Calculated properties

A nanosheet of Bi2 In1 Sb1 Te6 was studied in HSE06 (remark: doubtful), where its IP equals 5.58 eV.

Mo substituting for Zr in Zr2InN (space group P63/mmc) (1 in 16) was studied in PBEsol, where its substitutional energy equals 2.30 eV.

A neutral Li interstitial in LiHS (space group Pmc21) (24-atom cell, from the pure elements) was studied in MS2 (remark: doubtful: it includes the strain energy of another functional's geometry), where its E<sub>f</sub> equals 1.04 eV.

Ga3NAs2 (space group Cm) was studied in PBE, where its average nearest-neighbor distance around N (CN = 4) equals 2.099 angstrom.

A (110)-oriented film of N2 O1 Si2 (about 9 Å thick, with Sb for the outermost N) was studied in LAK, where its calculated E<sub>g</sub>^dir equals 2.029 eV.

Ba1 Mn2 P2(101) surface (space group I4/mmm, #139) (10.9 Å film) was studied in PBE, where its surface energy γ equals 1.11 J/m².

Within LDA, Mg3ZnGe2Si2N8 (space group P1) is found to have an enthalpy of formation of -1.12 eV/atom.

fcc Ni(111) surface (7.9 Å film) was studied in revPBE (remark: doubtful: it includes the strain energy of another functional's geometry), where its surface energy γ equals 1.68 J/m². In the lab, Ni (Fm-3m) shows a mean surface energy of 2.28 J/m² (crystal-vapor).

Al1 Cu1 I4 (space group C2/m, #12) was studied in PBE+D3(BJ), where its lowest optical-branch frequency at the BZ center (negative for an imaginary mode) equals 30.46 cm^-1.

Within r2SCAN, a sheet of WTe2 (space group Pmn21) (2 layers) is found to have a density of electronic states g(E) within roughly 0.2 eV on either side of the Fermi level of 0.154 states/eV per atom.

F1 N1 Sr2(11-20) surface (space group R-3m, #166) (7.6 Å film) was studied in AM05 (remark: doubtful: it includes the strain energy of another functional's geometry), where its surface energy γ equals 1.04 J/m².

Within PBEsol, Au2 Ba1 Mn1(110) surface (space group P4/mmm, #123) (9.7 Å film) is found to have a magnetic moment per atom of 1.13 μ_B/atom.

Within PBEsol, Ti8C3N (space group C222) is found to have an average nearest-neighbor distance around C (CN = 6) of 2.092 angstrom.

Mg9 S1 Te8 (space group Cm, #8) (close pair) was studied in LAK (remark: doubtful: it includes the strain energy of another functional's geometry), where its energy of the pair relative to the two isolated defects equals -0.011 eV.

Hf1 S8 Sn2 Zr1 (space group C2/m, #12) was studied in r2SCAN, where its mean atomic volume equals 23.7 A^3/atom.

Within PET-MAD-S 1.6 (machine-learned potential), C3 Ta2 V1 (space group Immm, #71) (remark: without LO-TO splitting) is found to have a top zone-centre optical mode of 644 cm^-1.

TaIrSi (space group Pnma) was studied in PBEsol, where its density of electronic states g(E) within roughly 0.4 eV on either side of the Fermi level equals 0.315 states/eV per atom.

Within revPBE, bcc In(001) surface (11.5 Å film) is found to have a density of electronic states g(E) within roughly 0.2 eV on either side of the Fermi level of 0.543 states/eV per atom.

Ag1 Al1 Cl4 (space group C2/m, #12) was studied in PET-OMat-S+D3(BJ) (machine-learned potential), where its Hill-averaged shear modulus G<sub>H</sub> equals 8.02 GPa and its E<sub>VRH</sub> equals 21.35 GPa.

Within r²SCAN+D3(BJ), S2 Se2 Te1 Zn5(100) surface (space group Imm2, #44) (8.0 Å film) is found to have an IP of 5.44 eV.

C1 Hf2 N2 Zr1(001) surface (space group I4/mmm, #139) (13.9 Å film) was studied in PBE, where its surface energy γ equals 1.25 J/m².

A neutral vacancy on the Ga sublattice (site 4 of 4) in Al1 Ga2 N3 (space group Cm, #8) (24-atom cell, from the pure elements) was studied in MS2 (remark: doubtful: it includes the strain energy of another functional's geometry), where its E<sub>f</sub> equals 6.79 eV.

Within optB88-vdW, the (110) face of beta-brass (CuZn) (space group Pm-3m, #221) (12.3 Å film) is found to have a calculated E<sub>g</sub> of 0.00 eV. Measurements on bulk CuZn (Pm-3m) find a band gap of 0 eV (metallic, no gap).

C49 HfSi2 (space group Cmcm) was studied in PBE, where its density of electronic states g(E) within roughly 0.2 eV on either side of the Fermi level equals 0.242 states/eV per atom.